DFT results

gaseous BMe(OtBu) (name: (tert-butoxo)(methyl)boron) was studied in ωB97M-V//ωB97X-D3(BJ), where its root-mean-square (RMS) radius of the orbital from which the electron is removed in vertical ionization equals 1.6 Å.
gaseous InMe(CF3) (name: methyl(trifluoromethyl)indium) was studied in ωB97M-V//ωB97X-D3(BJ), where its root-mean-square (RMS) radius of the orbital from which the electron is removed in vertical ionization equals 2.0 Å.
Within ωB97M-V//ωB97X-D3(BJ), gaseous Al(CF3)2 (name: bis(trifluoromethyl)aluminium) is found to have a root-mean-square (RMS) radius of the orbital from which the electron is removed in vertical ionization of 1.8 Å.
gaseous Zr(SiH3)(OMe)3 (name: trimethoxo(silyl)zirconium) was studied in ωB97M-V//ωB97X-D3(BJ), where its root-mean-square (RMS) radius of the orbital from which the electron is removed in vertical ionization equals 1.7 Å.
gaseous BMe(OMe) (name: methoxo(methyl)boron) was studied in ωB97M-V//ωB97X-D3(BJ), where its root-mean-square (RMS) radius of the orbital from which the electron is removed in vertical ionization equals 1.5 Å.
Within ωB97M-V//ωB97X-D3(BJ), gaseous AlEt2 (name: diethylaluminium) is found to have a root-mean-square (RMS) radius of the orbital from which the electron is removed in vertical ionization of 1.9 Å.
Within ωB97M-V//ωB97X-D3(BJ), gaseous Ga(vinyl)2 (name: divinylgallium) is found to have a root-mean-square (RMS) radius of the orbital from which the electron is removed in vertical ionization of 1.8 Å.